Simulation summary

Compound; Space group; System; experiment; Functional; Remark; Average electron effective mass [m_e]
HgMgMn2Te4; R3m, rhombohedral; -; -; HSE; not the ground state; 0.10
N8Si5Zr; I-4, tetragonal; -; -; vdW-DF3-opt2; -; 1.04
SrHgGeSe4; Ama2; at 3 GPa; -; HLE16; -; 0.59
BiFO; R-3m, rhombohedral; sheared by +1.5% between the [1-100] and [0001] axes; -; HSE06+D3; doubtful; 0.53
NaLi2Rh3S6; R-3; +1.6% uniaxial strain along [0001]; -; GLLB-SC; -; 0.61
Al5As5InN; Pmm2, orthorhombic; -; -; HSE; -; 0.20
8H-SZn; -; (11-20) plane strained biaxially by -1.2%; unstrained SZn (hexagonal (C6v)): electron mass = 0.28 m_e (single crystal); LDA; -; 0.16
MoCl6; P-31m; at 1 GPa; -; LDA; -; 0.85
Ba3O8Pb2Sr; Amm2, orthorhombic; using the Ba3SrSn2O8 cell parameters; -; r²SCAN; -; 0.43
LiNa2SbSe4; I-4, tetragonal; -; -; r²SCAN; -; 0.81
AlS; Pnnm, orthorhombic; -; -; HSE; -; 0.92
chalcopyrite As2CdSi; -; (100) plane strained biaxially by -2.25%; -; vdW-DF2; -; 0.05
ThRhP; F-43m; -; -; HSE; -; 0.28
PtS6Sn2; P-3m1, trigonal; -; -; r²SCAN+rVV10; -; 0.45
CAtN; R3m; -; -; r²SCAN+D3(BJ); doubtful; 0.89
AsLuO3; R3m, rhombohedral; -; -; TASK; -; 1.04
S4SeSr6Te; C2/m, monoclinic; under 1.5 GPa; -; GGA-PBEsol; doubtful; 0.39
Rb2PbBr2I2; I4/mmm; -; -; r²SCAN; -; 0.27
C2H6Se6; P21/c; -; -; LDA; -; 1.29
Ca2CdMgP4Sr2; Cm, monoclinic; +1% strain applied along the [100] axis; -; GGA-PBEsol; -; 0.35
C7H7NO2S4; P21/c; at 3 GPa; -; HSE06+D3; doubtful; 2.61
Al4B3As7; Imm2; -; -; WC; doubtful; 0.29
LiNb13O33; C2/m, monoclinic; sheared by +2.25% between the [100] and [010] axes; -; r²SCAN+D3(BJ); doubtful: the cells may differ in a second way, such as a distortion that only some of them made, so their differences needn't come from the stated change; 0.89
CdMg2S4Zn; P3m1, trigonal; (0001) plane strained biaxially by -1.2%; -; HSE; -; 0.24